At the HSE06 on r2SCAN geometries level, an O atom (bonded to 1 In and 2 Ga; 2.73 Å from the defect) at an O vacancy (charge +2; the missing O was bonded to 2 In and 1 Zn; nearest metals In at 2.2 Å, Zn at 2.5 Å, Ga at 2.9 Å, In at 3.4 Å and Zn at 3.5 Å) in amorphous InGaZnO4 quenched at 3 K/ps (remark: such values missed their lab check; a learned potential made the glass) shows a ¹⁷O quadrupolar coupling constant C_Q of 5.82 MHz.